{"formula": "BaHgS2", "sg": "#26", "xc": "DFT-HSE06", "computed band gap [eV]": 1.97}
{"formula": "Cs2V5O13", "sg": "I4mm", "experimental value": "density = 3.39 g/cm³ (tetragonal)", "xc": "r2SCAN+U", "density [g/cm³]": 3.38, "energy above competing phases [meV/atom]": -2}